Compound, Symmetry, Functional, Mean atomic spin moment of manganese including its induced spin density [Bohr magnetons]
MnO₂ (manganese dioxide), I4/m, r2SCAN+U, 3